First-principles data

When the band of the Si-H stretch of SiH bonded to Ge and two Si (one mode per cell) at the reacting site before the step H* + Cl* → HCl(g) (at the two atoms of one dimer (Si-H and Ge-Cl)) on otherwise clean Si(001)-2×1 (2.4 nm² cell) is calculated with PBEsol (remark: not checked against measurements), the infrared intensity (per cell, field normal to the surface) is 7.8 km/mol.

We ran rev-vdW-DF2 on the band of the Ge-H stretch of GeH bonded to three Ge (8 modes per cell) on Ge(100)-(2×1) with the dangling bond of each dimer atom saturated by H (1.3 nm² cell) (remark: not checked against measurements) and found that its infrared intensity (per cell, field normal to the surface) is 210 km/mol.